crystal, space group, functional, result
ZrPtGe, Pnma, r2SCAN+D4, density 11.68 g/cm³; states at Fermi level 0.07 per eV per atom
rock-salt lithium iodide, -, "G0W0 from r2SCAN, before the exciton", "calculated band gap by G0W0, before the exciton 6.44 eV"
Mn2CrSiC, No. 63, GGA-PBEsol, net magnetic moment 0.00 μB per atom
TaRuAgO5, No. 7, r²SCAN, formation energy -1.80 eV per atom
Sc2FeCuO5, No. 187, "r2SCAN+U, without spin-orbit coupling, at 300 K", density-of-states mass of the electrons 3.92 mₑ; density-of-states mass of the holes 8.06 mₑ
Rh4CoCa2B4, No. 69, r²SCAN, density 6.93 g/cm³; energy above competing phases 36 meV/atom; cohesive energy 5.64 eV/atom; states at Fermi level 0.35 per eV per atom
Ta2Os2Mg3K7O12F9, No. 129, r2SCAN+rVV10, density 5.59 g/cm³; cohesive energy 5.34 eV/atom
Co4Pd6Pt4Be, I4/mmm, r²SCAN, net magnetic moment 0.69 μB per atom
Mn3N, No. 182, r²SCAN, volume 11.8 Å³ per atom
Rh2CCl2, No. 164, r²SCAN, density 5.90 g/cm³; energy above competing phases 392 meV/atom; cohesive energy 4.28 eV/atom; states at Fermi level 0.28 per eV per atom
RbCuHfS3, Cmcm, r²SCAN, shear modulus 30 GPa; Young's modulus 73 GPa
Pb8O7S, No. 6, HSE06, calculated least direct gap 1.82 eV